Calculated properties

We ran HISS + transition-state theory with a kT/h prefactor on a Ge3≡Ge• dangling bond near the GeO2/Ge(001) interface (0.9 Å into the Ge from interface 1, total charge -1, reaction: Ge-H + H in a bond of the channel → bare Ge + H2) (remark: one path at one site in one model; the bonds that change differ from those named; not checked against measurements) and found that its log10 of the ZPE-corrected forward rate constant in s⁻¹ at 125 °C is 5.7, its log10 of the ZPE-corrected forward rate constant in s⁻¹ at 400 °C is 8.8, its base-10 logarithm of the reverse rate constant (s⁻¹) including zero-point energy at 125 °C is -8.5 and its base-10 logarithm of the reverse rate constant (s⁻¹) including zero-point energy at 400 °C is 0.5.
When a Si dangling bond (backed by two Si and one O) near the interface of SiO2 on Si0.75Ge0.25(001) strained to Si (0.7 Å into the Si0.75Ge0.25 from interface 2, total charge 0, reaction: Si-H → H in one of that atom's back bonds) is calculated with r2SCAN + transition-state theory with a kT/h prefactor (remark: one path at one site in one model; the same calculation in HSE06 missed its lab check), the log10 of the ZPE-corrected forward rate constant in s⁻¹ at 125 °C is -9.9 and the log10 of the ZPE-corrected forward rate constant in s⁻¹ at 400 °C is -0.3.
We ran r2SCAN + transition-state theory with a kT/h prefactor on an O vacancy near the (0001)-oriented 4H-SiC/Al2O3 interface (0.8 Å into the amorphous Al2O3 from interface 1, the Si face, (0001), of 4H-SiC against Al2O3, total charge +1, reaction: H in the O vacancy → the vacancy + H on a nearby anion) (remark: one path at one site in one model; not checked against measurements) and found that its log10 of the ZPE-corrected forward rate constant in s⁻¹ at 125 °C is -19.0 and its log10 of the ZPE-corrected forward rate constant in s⁻¹ at 400 °C is -5.7.
We ran HSE06 + transition-state theory with a kT/h prefactor on an O vacancy near the interface of amorphous HfO2 on amorphous In2O3 (6.5 Å into the amorphous In2O3 from interface 1, total charge +2, reaction: H in the O vacancy + H on a nearby anion → the vacancy + H2) (remark: one path at one site in one model; may include a change elsewhere in the stack; the reactants have a lower arrangement; not checked against measurements) and found that its log10 of the ZPE-corrected forward rate constant in s⁻¹ at 125 °C is 1.6 and its log10 of the ZPE-corrected forward rate constant in s⁻¹ at 400 °C is 6.5.